Q: What does MACE-MPA-0 (machine-learned potential) give for BInN2 (P-6m2, hexagonal) (remark: doubtful: it includes the strain energy of another functional's geometry)?
A: The formation energy per atom is 1.23 eV atom⁻¹.